Simulation summary

We ran r²SCAN shifted to the HSE06 gap on G-La2Si2O7 [P21/c] and found that its onset of direct absorption at 1 per μm is 7.04 eV, its calculated onset above band gap is 0.10 eV, its onset of direct absorption at 10 per μm is 7.19 eV, its direct absorption at 589 nm is 0.00 per μm and its efficiency of an ideal solar cell 0.5 μm thick by direct absorption is 0.0 %.
We ran r2SCAN meta-GGA on CuAgZn2 [P4/mmm] and found that its mean Bader charge (Cu) is -0.10 e, its mean Bader charge (Ag) is -0.35 e and its mean Bader charge (Zn) is 0.23 e.
When K4HgSb2 [R-3m] is calculated with r²SCAN+rVV10 shifted to the HSE06 gap, the refractive index at long wavelengths is 2.43, the electronic permittivity is 5.90, the refractive index at 589 nm is 3.24, the birefringence at long wavelengths is 0.843, the birefringence at 589 nm is 1.863 and the onset of direct absorption at 1 per μm is 2.00 eV.
We ran r2SCAN meta-GGA on CdInCrS4 [Imma] and found that its electron mass (along a) is 0.68 m_e, its electron mass (along b) is 0.68 m_e and its electron mass (along c) is 2.2 m_e.